Calculated properties

compound, symmetry, functional, N(EF) [per eV per atom]
Ti3PtC, R-3c, DFT-r2SCAN, 0.30
Ti₅SiB₂, I4/mcm, DFT-r2SCAN, 0.67
Nd₅Zr₃Ni₁₆As₁₂, P6̄2m, DFT-r2SCAN, 0.50
BaMgRh, P4/nmm, DFT-r2SCAN, 0.54
Y₂AuGa, P4/mmm, DFT-r2SCAN, 0.48
LaPtGaSi, Cmcm, DFT-r2SCAN, 0.41
Sc4RhGa12, Im-3m, DFT-r2SCAN, 0.27
LaBi₂, Cmmm, r²SCAN+rVV10, 0.44
Ba2Mg6Al3, P-62m, DFT-r2SCAN, 0.67
Sr3YSn6, R-3c, DFT-r2SCAN, 0.52
MgRuRhGe, F4̄3m, DFT-r2SCAN, 0.27
SrPdIn₃, I4mm, DFT-r2SCAN, 0.43